PBEsol predicts that MnFe2B (#62) has a bulk modulus of 282 GPa.
r2SCAN gives MgGeO3 (magnesium metagermanate) (#20) a bulk modulus of 67 GPa. Measurements on MgGeO3 (ilmenite structure, R-3) find a bulk modulus of 187 GPa (isothermal, pressure derivative assumed 4, static compression).